Compound; Method; Remark; E_b for neutral pair from neutral constituents (isolated defects minus complex) [eV]
vacancy of In beside an adatom of H in free-standing monolayer InSe; rev-vdW-DF2; not checked against measurements; 2.19